Compound & Case & Functional & Remark & Result \\
\hline
amorphous In-Ga-Zn oxide (In:Ga:Zn = 2:2:1) & In atom (bonded to 5 O at 2.05 to 2.37 Å), defect-free, quenched sample 4 & LAK on r2SCAN geometries & such values missed their lab check, which had only other elements; a learned potential made the glass; the sign means little, as η is near 1 & quadrupole coupling constant C_Q of ¹¹⁵In -203 MHz \\
a-In-Zn-O (cation ratio In:Zn = 1:1) & In atom (bonded to 5 O at 2.02 to 2.18 Å), defect-free, quenched sample 1 & HSE06 on r2SCAN geometries & such values missed their lab check, which had only other elements; a learned potential made the glass & quadrupole coupling constant C_Q of ¹¹⁵In 155 MHz \\
InGaZnO4 in the amorphous phase & In atom (bonded to 6 O; 2.94 Å from the defect) at interstitial H (charge -1; as H on metal; nearest metals Ga at 1.8 Å, In at 2.0 Å, Ga at 2.9 Å, In at 2.9 Å and In at 3.0 Å) & r²SCAN & such values missed their lab check, which had only other elements; a learned potential made the glass; usually not the lowest form at this charge; the sign means little, as η is near 1 & quadrupole coupling constant C_Q of ¹¹⁵In 135 MHz; quadrupole asymmetry parameter η 1 \\
amorphous In-Ga-Zn oxide (In:Ga:Zn = 3:1:2) & In atom (bonded to 4 O and 2 H; to 5 O without the defect; 2.05 Å from the defect) at an O vacancy holding two H (charge 0; as two H on metals; the missing O was bonded to 2 In and 1 Ga; nearest metals Ga at 1.8 Å, In at 2.1 Å, In at 2.4 Å, Ga at 3.4 Å and Zn at 3.5 Å) & r²SCAN & such values missed their lab check, which had only other elements; a learned potential made the glass & quadrupole coupling constant C_Q of ¹¹⁵In 99 MHz; quadrupole asymmetry parameter η 0.33 \\
amorphous In-Ga oxide (In:Ga = 1:1) & In atom (bonded to 7 O; to 6 O without the defect; 3.94 Å from the defect) at an O vacancy (charge 0; the missing O was bonded to 3 In and 1 Ga; nearest metals Ga at 1.7 Å, In at 2.0 Å, In at 2.5 Å, In at 2.7 Å and In at 3.2 Å) & HSE06 on r2SCAN geometries & such values missed their lab check, which had only other elements; a learned potential made the glass; it may ionize in a larger cell & quadrupole coupling constant C_Q of ¹¹⁵In -217 MHz \\
amorphous In-Ga-Zn oxide (In:Ga:Zn = 10:1:1) & In atom (bonded to 7 O at 2.17 to 2.45 Å), defect-free, quenched sample 2 & HSE06 on r2SCAN geometries & such values missed their lab check, which had only other elements; a learned potential made the glass & quadrupole coupling constant C_Q of ¹¹⁵In 214 MHz \\
amorphous In2O3 & In atom (bonded to 5 O; 2.63 Å from the defect) at interstitial H (charge +1; as a hydroxyl; nearest metals In at 2.6 Å, In at 2.6 Å, In at 2.6 Å, In at 3.1 Å and In at 3.5 Å) & r²SCAN & such values missed their lab check, which had only other elements; a learned potential made the glass & quadrupole coupling constant C_Q of ¹¹⁵In 205 MHz; quadrupole asymmetry parameter η 0.62 \\
amorphous In-Ga-Zn oxide (In:Ga:Zn = 1:1:2) & In atom (bonded to 5 O; 3.54 Å from the defect) at an O vacancy holding one H (charge -1; as H on metal; the missing O was bonded to 1 In and 2 Zn; nearest metals Zn at 1.9 Å, Zn at 2.3 Å, Zn at 2.9 Å, In at 2.9 Å and Zn at 3.3 Å) & r²SCAN & such values missed their lab check, which had only other elements; a learned potential made the glass; it may ionize in a larger cell; metals trap two of the electrons, and in HSE06 such forms are almost never as stable as charge +1; includes a lasting rearrangement of the glass & quadrupole coupling constant C_Q of ¹¹⁵In -340 MHz; quadrupole asymmetry parameter η 0.87 \\
amorphous multicomponent oxide with In, Ga and Zn cations in a mole ratio of 5:1:6 & In atom (bonded to 6 O at 2.09 to 2.32 Å), defect-free, quenched sample 4 & HSE06 on r2SCAN geometries & such values missed their lab check, which had only other elements; a learned potential made the glass; the sign means little, as η is near 1 & quadrupole coupling constant C_Q of ¹¹⁵In -97 MHz \\
amorphous In-Zn oxide (In:Zn = 1:2) & In atom (neighbours O at 2.00, 2.03, 2.08 and 2.19 Å; nearest metal Zn at 2.82 Å; 2.39 Å from the defect) at an O vacancy (charge +2; the missing O was bonded to 4 In; nearest metals In at 2.4 Å, In at 2.4 Å, In at 2.5 Å, In at 2.7 Å and Zn at 3.0 Å) & HSE06 on r2SCAN geometries & such values missed their lab check, which had only other elements; a learned potential made the glass; the structure isn't a minimum in HSE06 & quadrupole coupling constant C_Q of ¹¹⁵In 372 MHz; quadrupole asymmetry parameter η 0.46 \\
amorphous multicomponent oxide with In, Ga and Zn cations in a mole ratio of 4:1:1 & In atom (with a share of the trapped electrons; neighbours O at 2.11, 2.14, 2.26 and 2.35 Å; H at 2.25 Å; nearest metal In at 2.90 Å; 1.99 Å from the defect) at an O vacancy holding one H (charge -1; as H on metal; the missing O was bonded to 4 In; nearest metals In at 1.8 Å, In at 2.0 Å, In at 2.6 Å, In at 2.8 Å and In at 3.4 Å) & HSE06 on r2SCAN geometries & such values missed their lab check, which had only other elements; a learned potential made the glass; it may ionize in a larger cell; metals trap two of the electrons, and in HSE06 such forms are almost never as stable as charge +1; the sign means little, as η is near 1 & quadrupole coupling constant C_Q of ¹¹⁵In 117 MHz; quadrupole asymmetry parameter η 0.96 \\
a-In-Ga-O (cation ratio In:Ga = 1:2) & In atom (with a share of the trapped electrons; neighbours O at 2.13, 2.23, 2.32 and 2.64 Å; nearest metal In at 2.88 Å; 2.04 Å from the defect) at an O vacancy holding one H (charge -1; as H on metal; the missing O was bonded to 4 In; nearest metals In at 2.0 Å, In at 2.1 Å, In at 2.2 Å, In at 2.8 Å and Ga at 3.3 Å) & r²SCAN & such values missed their lab check, which had only other elements; a learned potential made the glass; metals trap two of the electrons, and in HSE06 such forms are almost never as stable as charge +1; the sign means little, as η is near 1 & quadrupole coupling constant C_Q of ¹¹⁵In 269 MHz; quadrupole asymmetry parameter η 0.94 \\
amorphous multicomponent oxide with In, Ga and Zn cations in a mole ratio of 1:2:1 & In atom (bonded to 6 O; 3.87 Å from the defect) at an O vacancy (charge +2; the missing O was bonded to 1 In and 2 Ga; nearest metals Ga at 2.1 Å, In at 2.4 Å, Ga at 2.5 Å, Ga at 3.2 Å and Ga at 3.4 Å) & HSE06 on r2SCAN geometries & such values missed their lab check, which had only other elements; a learned potential made the glass & quadrupole coupling constant C_Q of ¹¹⁵In -334 MHz \\
amorphous multicomponent oxide with In, Ga and Zn cations in a mole ratio of 2:1:1 & In atom (bonded to 7 O at 2.14 to 2.61 Å), defect-free, quenched sample 2 & r²SCAN & such values missed their lab check, which had only other elements; a learned potential made the glass & quadrupole coupling constant C_Q of ¹¹⁵In -121 MHz; quadrupole asymmetry parameter η 0.49 \\
a-In-Zn-O (cation ratio In:Zn = 1:3) & In atom (with a share of the trapped electrons; neighbours O at 2.11, 2.14 and 2.15 Å; nearest metal Zn at 2.59 Å; 2.41 Å from the defect) at interstitial H (charge -1; as a hydroxyl; nearest metals In at 2.4 Å, Zn at 2.5 Å, Zn at 2.6 Å, Zn at 2.8 Å and Zn at 2.9 Å) & r²SCAN & such values missed their lab check, which had only other elements; a learned potential made the glass; it may ionize in a larger cell; metals trap two of the electrons, and in HSE06 such forms are almost never as stable as charge +1; includes a lasting rearrangement of the glass & quadrupole coupling constant C_Q of ¹¹⁵In -348 MHz; quadrupole asymmetry parameter η 0.07 \\
amorphous In-Ga-Zn oxide (In:Ga:Zn = 2:1:3) & In atom (bonded to 5 O; 3.78 Å from the defect) at an O vacancy (charge 0; the missing O was bonded to 2 In and 1 Zn; nearest metals Zn at 1.7 Å, In at 1.9 Å, In at 2.1 Å, In at 3.3 Å and Zn at 3.5 Å) & LAK on r2SCAN geometries & such values missed their lab check, which had only other elements; a learned potential made the glass; it may ionize in a larger cell & quadrupole coupling constant C_Q of ¹¹⁵In -160 MHz \\